Simulation summary

[transition-state theory on rev-vdW-DF2//r2SCAN+rVV10] bare Ru(0001), reaction [C5H14NSi]* + HfI4 → I* + [C5H14NSi]HfI3* at a full inhibitor layer of (dimethylamino)trimethylsilane (bound by SiMe3(NMe2) → SiC5H14N* + ½ H2; 1.9 per nm²), 1.57 nm² cell, gas at 10 Pa (remark: not checked against measurements; an unconfirmed saddle; with estimated vibrations): log10 of the forward rate constant from the adsorbed state (s⁻¹) at 250 °C = 6.8
[r2SCAN] polar orthorhombic (Pca21) HfO2 with Gd on 6.25% of the cation sites and Nb on 6.25% of the cation sites, stress-free, one quasi-random Hf28Gd2Nb2O64 cell, uniform polarization reversal with oxygen crossing the cation planes, through Pbcm (remark: not checked against measurements): polarization switching barrier = 165.7 meV per formula unit, energy difference between the reversed and initial states at fixed dopant positions = 1.6 meV per formula unit, spontaneous polarisation along c, taken as half the switched charge = 69.0 μC/cm2
[r2SCAN ΔSCF] amorphous InGaZnO4 (cooled at 3 K/ps), O atom (neighbours Zn at 1.87 Å (which has 4 O), Ga at 1.90 Å (5 O), In at 2.12 Å (6 O)), defect-free, quenched sample 3 (remark: not checked against measurements; a learned potential made the glass): O 1s BE shift vs. mean O BE of the defect-free film = -0.63 eV
[LAK ΔSCF on r2SCAN geometries] amorphous Ga-Zn-O with Ga:Zn = 1:1, O atom (neighbours Ga at 1.86 Å (which has 4 O), Ga at 1.94 Å (3 O), Zn at 1.94 Å (4 O); 3.08 Å from the defect) at an O vacancy (charge 0; the missing O was bonded to 1 Ga and 2 Zn; nearest metals Ga at 1.4 Å, Zn at 1.6 Å, Zn at 2.2 Å, Ga at 3.1 Å and Ga at 3.5 Å) (remark: not checked against measurements; a learned potential made the glass): O 1s BE shift vs. mean O BE of the defect-free film = -0.07 eV
[RPBE//rev-vdW-DF2] the reaction CH3CH2CH2CH3* → CH3CH2CH2CH2* + H* on Ni/Si-terminated NiSi(111) (remark: not checked against measurements): reaction energy with each species adsorbed separately = -0.66 eV
[HSE06 ΔSCF on r2SCAN+rVV10 geometries] am-Al2O3 with a surface OH concentration of 7.2 per nm², N atom (bonded to 2 C, and to Al of the surface) of intact adsorbed imidazole, coverage 0.90 per nm² (remark: one small patch, and a learned potential made the glass; the surface is metastable, as it has a lower form): BE(N 1s) relative to E_vac of the surface prior to adsorption (single-line experimental calibration) = 405.55 eV
[PBEsol] Mo3Si (space group Pm-3n), random distribution of Mo on the Si sublattice, 12.0 per 100 lattice sites, or 48% of the Si sites: g(E_F), electronic density of states per atom at the Fermi level = 0.64 states/(eV atom)
[r2SCAN+rVV10] AlN(0001), with NH2 on three in four of the top Al atoms and NH3 on the rest, after replacing 1.0 NH2 per nm² by Cl, reaction NH2(surface) + HCl(g) → Cl(surface) + NH3(g), 1.00 nm² cell (remark: not checked against measurements; the polar slab has an unscreened field): mean ΔE_rxn from zero up to this coverage = -1.14 eV
[LAK + Landauer transport] Si at the Σ5 (210)[001] symmetric tilt grain boundary in fcc Cu, substituting for Cu, 7.0 solute atoms per nm² (remark: the same calculation in r2SCAN missed its lab check on pure metals' clean boundaries; the solute changed the boundary's structure; may not be converged): Δγ_GB (specific resistance change from the clean GB) = 0.27 fΩ m², resistance–area product (RA) = 0.415 fΩ m², ⟨R⟩, average electron reflection probability = 32.3 %, specific Landauer conductance (per unit area) = 0.7798 ×10¹⁵ S/m²
[BEEF-vdW on rev-vdW-DF2 geometries] clean Ta(110) single-crystal surface, ordered monolayer of the carboxylic acid C19H38O2 (R-COOH → RCOO* + ½ H2, R = octadecyl) (remark: this kind of calculation missed its lab check; at one density or more, a carboxylate has bent over, and binds through its carbon too): grafting density giving the lowest per-molecule energy (of 3.72, 4.35 and 5.21) = 4.35 molecules/nm²
[r2SCAN+rVV10] a-SiO2 with 4.1 surface OH sites per nm², etch step (*O)3SiF + PF5(g) → (*O)2SiF2 + *OPF4 (PF5 breaking the Si-O back bond), at the Si that starts bonded to F at 1.56, O at 1.61, O at 1.62 and O at 1.63 Å, whose 1.61 Å bond breaks, 1.45 nm² cell (remark: one patch of a glass that a learned potential made; one site of one small amorphous model; the surface is metastable, as it has a lower form): pre-reaction highest occupied energy level of the slab with respect to vacuum = -8.03 eV, E_LUMO − E_vac of the slab before reaction = -1.85 eV, change in outward dipole moment per cell from the initial surface to the transition state = -0.30 e Å
[PBEsol ΔSCF on r2SCAN+rVV10 geometries] bare RuAl(110), Br atom (in BrSi; bonded to Si) of reacted SiBr4 (split into BrSi (on Ru), 2 × Br (on Al and Ru) and Br (on Ru)), coverage 1.00 per nm² (remark: its lab check passed, but had no case like this; other products may be lower): Br 3d5/2 XPS peak position on a Fermi-referenced binding-energy scale calibrated with one measured line = 69.35 eV
[RPBE on rescaled r2SCAN geometries] NbP (space group I4_1md), free-standing (112) nanofilm (thickness 1.09 nm), 10 atomic layers, unlike faces with the top one Nb-terminated (remark: this method missed its lab check on elements' work functions): average work function of the top and bottom surfaces = 3.92 eV
[B2GP-PLYP-D3(BJ)//ωB97X-D3(BJ)] the gas-phase ion-pair formation e⁻ + Ru(acac)(cod) → Ru(cod)⁺ + acac⁻ + e⁻, acac: acetylacetonato, cod: 1,5-cyclooctadiene (remark: not checked against measurements): thermochemical reaction threshold ΔE(0 K) = 7.71 eV
[optB88-vdW on rev-vdW-DF2 geometries] clean Pt(111) single-crystal surface, ordered monolayer of the thiol C8H18S (R-SH → RS* + ½ H2, R = octyl), 4.28 molecules per nm², 2 per cell (remark: not checked against measurements; noisy by about 0.05 eV): work function Φ of the uncoated substrate = 5.99 eV
[r2SCAN+rVV10] clean, 2×1-reconstructed (001) face of silicon, band of the antisymmetric Si-H stretch of SiH2 bonded to C and Ge (one mode per cell) at the reacting site after the step SiH3CH3(g) → SiH2CH3* + H* (at neighbouring atoms of two dimers in one row (bare Si and bare Ge)), 2.4 nm² cell (remark: the product may have lower forms): ⟨d⟩ of the stretching bonds = 1.484 Å, Cartesian force constant of the bonded pair projected onto the bond axis = 16.7 eV/Å²